Formula & System & Functional & Remark & Result \\
\hline
TaN(100) (cubic, clean, distorted) & O atom (bonded to C, and to Ta of the surface; accepting an H bond from O) of intact adsorbed acetylacetone (enol), adsorbed at a surface density of 0.65 × 10¹⁴ per cm² & PBEsol ΔSCF on r2SCAN+rVV10 geometries & its lab check passed, but had no case like this; the thin slab distorts; the surface is metastable, as it has a lower form; the slab is probably too thin, so it may be 0.4 eV off; at best metastable, as a reacted form is lower & Fermi-referenced O 1s XPS binding energy calibrated to a single measured peak 531.84 eV \\
a-Al₂O₃ (7.2 OH/nm²) & O atom (bonded to C, and to Al of the surface) of intact adsorbed acetic acid, adsorbed at a surface density of 0.90 × 10¹⁴ per cm² & r2SCAN ΔSCF on r2SCAN+rVV10 geometries & one small patch, and a learned potential made the glass; the surface is metastable, as it has a lower form & O 1s binding energy (referenced to the vacuum level of the adsorbate-free surface, calibrated to one measured line) 538.15 eV; O 1s core-level shift with respect to the substrate line 2.12 eV; O 1s initial-state shift vs. the substrate line 1.43 eV; core-hole screening contribution to the O 1s BE shift relative to the substrate signal 0.69 eV \\
hydroxylated m-HfO₂(1̄11) with terminal and bridging OH coverages of 2.3 and 2.3 nm⁻² & surface O atom (bonded to 3 Hf, and to Al of the adsorbate; 1.3 Å below the adsorbate-free surface's top heavy atom) beside intact adsorbed AlMe3, adsorbed at a surface density of 0.76 × 10¹⁴ per cm² & PBEsol ΔSCF on r2SCAN+rVV10 geometries & its lab check passed, but had no case like this & O 1s binding energy (referenced to the vacuum level of the adsorbate-free surface, calibrated to one measured line) 535.36 eV; O 1s core-level shift with respect to the substrate line 0.02 eV \\
α-cristobalite SiO2(101) with 4.9 single silanols per nm² & surface O atom (bonded to Si, and to Ta of the adsorbate; 0.1 Å above the adsorbate-free surface's top heavy atom) beside reacted Ta(NtBu)(NMe2)3 (turned into C10H29N4Ta (with H2 from the slab, on O)), coverage 0.61 per nm² & PBEsol ΔSCF on r2SCAN+rVV10 geometries & its lab check passed, but had no case like this; other products may be lower & O 1s binding energy (referenced to the vacuum level of the adsorbate-free surface, calibrated to one measured line) 536.74 eV; O 1s core-level shift with respect to the substrate line -1.20 eV \\
Si(100)-(2×1), with one Cl on each dimer atom & O atom (in C3H6O2; bonded to H and C) of reacted EtCOOH (inserted into a surface Si-Si bond), coverage 0.85 per nm² & PBEsol ΔSCF on r2SCAN+rVV10 geometries & other products may be lower & O 1s binding energy (referenced to the vacuum level of the adsorbate-free surface, calibrated to one measured line) 538.25 eV \\
clean amorphous InGaZnO₄ surface & O atom (in C2H3O2; bonded to C, and to Zn of the surface) of reacted acetic acid (split into C2H3O2 (on In and Zn) and H (on O)), adsorbed at a surface density of 0.86 × 10¹⁴ per cm² & r2SCAN ΔSCF on r2SCAN+rVV10 geometries & its lab check passed, but had no case like this; one small patch, and a learned potential made the glass; other products may be lower & O 1s binding energy (referenced to the vacuum level of the adsorbate-free surface, calibrated to one measured line) 538.04 eV; O 1s core-level shift with respect to the substrate line 2.00 eV; O 1s initial-state shift vs. the substrate line 1.07 eV; core-hole screening contribution to the O 1s BE shift relative to the substrate signal 0.93 eV \\
a-ZrO₂ on a-Al₂O₃ & mean line of the regular O atoms inside the amorphous Al2O3 in a stack & HSE06 ΔSCF & one small model of the interface; includes this model's interface dipole & E_CL(O 1s) − E_VBM(a-ZrO₂) on a binding-energy scale calibrated to one measured line 528.09 eV \\
hydroxylated bixbyite Y₂O₃(111) surface with 3.1 bridging OH groups per nm² & surface O atom (bonded to H and 3 Y; level with the surface's top heavy atom; one of 3 alike) & HSE06 ΔSCF on r2SCAN+rVV10 geometries & its lab check passed, but had no case like this & O 1s binding energy (referenced to the vacuum level, calibrated to one measured line) 535.25 eV; O 1s core-level shift with respect to the substrate line 2.44 eV \\
metal-insulator-metal structure with Pt(111) electrodes and an amorphous SiO₂ dielectric & O atom (bonded to 2 Si at 1.61 to 1.62 Å with an angle of 169°; 4.9 Å into the amorphous SiO2 from the electrode's outer plane) in a stack & LAK ΔSCF on r2SCAN geometries & atoms' shifts narrowly missed their lab check; one small model of the interface; the stack has a lower, rebuilt form; the oxide's binding energies are probably too high & XPS binding energy of O 1s with respect to the Fermi level, calibrated to a single experimental line 532.46 eV \\
amorphous Si₃N₄ surface with 4.3 NH₂ and 4.3 NH groups per nm² & O atom (in C6O6W; bonded to C; 3.0 Å above the adsorbate-free surface's top heavy atom; one of 4 alike) of reacted W(CO)6 (inserted into a surface Si-N bond), adsorbed at a surface density of 0.86 × 10¹⁴ per cm² & PBEsol ΔSCF on r2SCAN+rVV10 geometries & its lab check passed, but had no case like this; one small patch, and a learned potential made the glass; the surface is metastable, as it has a lower form; other products may be lower & O 1s binding energy (referenced to the vacuum level of the adsorbate-free surface, calibrated to one measured line) 536.90 eV \\
metal-insulator-metal stack (amorphous SiO₂, TaN(001) electrodes, O excess of 4.0 atoms/nm²) & mean line of the regular O atoms 3 to 5.5 Å from the metal in the amorphous SiO2 in a stack & r2SCAN ΔSCF & one small model of the interface; the oxide's binding energies are probably too high & XPS binding energy of O 1s with respect to the Fermi level, calibrated to a single experimental line 532.50 eV \\
bare (111) face of Cu₂O & - & r2SCAN ΔSCF on r2SCAN+rVV10 geometries & its lab check passed, but had no case like this; another termination may be more stable; the surface is metastable, as it has a lower form & E_B(O 1s) (interior site ~4 Å deep, E_vac = 0, calibrated to one experimental line) 535.73 eV \\
HfO₂ with an interfacial layer of SiO₂ on Si₀.₇₅Ge₀.₂₅(001) strained to match silicon & mean line of the regular O atoms inside the amorphous HfO2 in a stack & r2SCAN ΔSCF on HSE06 geometries & one small model of the interface; the alloy is an ordered stand-in; includes this model's interface dipole & O 1s CEBE relative to E_v of Si₀.₇₅Ge₀.₂₅, calibrated using a single measured line 531.14 eV \\
bare NiAl(110) & O atom (in OH; bonded to H, and to Al and Ni of the surface; donating an H bond to O) of reacted acetic acid (split into C2H3O (on Al and Ni) and OH (on Al and Ni)), coverage 1.08 per nm² & RPBE ΔSCF on r2SCAN+rVV10 geometries & its lab check passed, but had no case like this; other products may be lower & Fermi-referenced O 1s XPS binding energy calibrated to a single measured peak 531.28 eV \\
bare Cu(111) slab & O atom (bonded to C and Si, and to Cu of the surface; one of 2 alike) of intact adsorbed Si(nPr)(OMe)3, adsorbed at a surface density of 0.67 × 10¹⁴ per cm² & PBEsol ΔSCF on r2SCAN+rVV10 geometries & its lab check passed, but had no case like this & Fermi-referenced O 1s XPS binding energy calibrated to a single measured peak 532.76 eV \\
(111) surface of iridium with 25% of its fcc hollows occupied by oxygen in a 2×2 superstructure & O atom (in OH; bonded to H, and to Ir of the surface) of reacted acetic acid (split into C2H3O (on Ir and O) and OH (on Ir)), adsorbed at a surface density of 0.98 × 10¹⁴ per cm² & PBEsol ΔSCF on r2SCAN+rVV10 geometries & other products may be lower & Fermi-referenced O 1s XPS binding energy calibrated to a single measured peak 529.73 eV \\
gaseous butanal & O atom (bonded to C), free gas-phase molecule & PBEsol ΔSCF on r2SCAN+rVV10 geometries & - & O 1s binding energy (referenced to the vacuum level, calibrated to one measured line) 538.29 eV; O 1s binding energy shift relative to O bonded to 2 H in gas-phase H₂O -1.61 eV \\
OH-terminated m-ZrO₂(1̄11) (4.5 bridging OH nm⁻²) & surface O atom (bonded to 3 Zr, and to Hf of the adsorbate; 0.7 Å below the adsorbate-free surface's top heavy atom) beside intact adsorbed HfCl4, adsorbed at a surface density of 0.75 × 10¹⁴ per cm² & r2SCAN ΔSCF on r2SCAN+rVV10 geometries & its lab check passed, but had no case like this; a bond of the surface opens & O 1s binding energy (referenced to the vacuum level of the adsorbate-free surface, calibrated to one measured line) 534.97 eV; O 1s core-level shift with respect to the substrate line 0.31 eV; O 1s initial-state shift vs. the substrate line 0.34 eV; core-hole screening contribution to the O 1s BE shift relative to the substrate signal -0.03 eV \\
Al₂O₃ on a 4H-SiC(0001) substrate & mean line of the regular O atoms inside the amorphous Al2O3 in a stack & HSE06 ΔSCF & one small model of the interface & XPS binding energy of O 1s with respect to the valence band edge of 4H-SiC, calibrated to a single experimental line 530.47 eV \\
Mo(110)-(2×1) with 0.5 ML of O in threefold hollow sites & O atom (in Cl3MoO; bonded to Mo) of reacted MoOCl4 (split into Cl3MoO (on Mo and O) and Cl (on Mo)), adsorbed at a surface density of 0.89 × 10¹⁴ per cm² & PBEsol ΔSCF on r2SCAN+rVV10 geometries & its lab check passed, but had no case like this; other products may be lower & Fermi-referenced O 1s XPS binding energy calibrated to a single measured peak 530.65 eV \\
W(110)/a-Al₂O₃/W(110) stack with 6.2 extra O atoms per nm² & added O atom (bonded to 6 W at 1.95 to 2.63 Å; 3.3 Å into the electrode from the electrode's outer plane) at interstitial O (3.3 Å into the electrode from the electrode's outer plane) in a stack & LAK ΔSCF on r2SCAN geometries & atoms' shifts narrowly missed their lab check; one small model of the interface; the stack has a lower, rebuilt form & XPS binding energy of O 1s with respect to the Fermi level, calibrated to a single experimental line 531.91 eV \\
gaseous ethylene glycol & O atom (bonded to H and C; O-C 1.43 Å), free gas-phase molecule & HSE06 ΔSCF on r2SCAN+rVV10 geometries & - & O 1s binding energy (referenced to the vacuum level, calibrated to one measured line) 539.17 eV; O 1s binding energy shift relative to O bonded to 2 H in gas-phase H₂O -0.73 eV \\
La-doped HfO₂/SiO₂ gate stack on Si(001) & mean line of the regular O atoms inside the amorphous HfO2 in a stack & r2SCAN ΔSCF on HSE06 geometries & one small model of the interface; includes this model's interface dipole & depth of the O 1s core level below the Si valence band maximum, calibrated using one measured XPS peak 530.24 eV \\
bare Rh(111) slab & O atom (bonded to H and C) of intact adsorbed acetic acid, adsorbed at a surface density of 1.01 × 10¹⁴ per cm² & RPBE ΔSCF on r2SCAN+rVV10 geometries & - & Fermi-referenced O 1s XPS binding energy calibrated to a single measured peak 533.04 eV \\